Simulation summary

Formula & Symmetry & Case & Functional & Minimum of the magnetic-ion character at the VBM and at the CBM (DMFT, 0 if gapless or if the gap is set by a wide band) [%] \\
\hline
Ca5Pd3N5 & P4/mmm & u: 9.3, j: 0.93, double counting: fixed, bands: pbesol, kelvin: 600 & PBEsol+DMFT at 600 K with U = 9.3 eV, J = 0.93 eV and a fixed double counting & 0.00 \\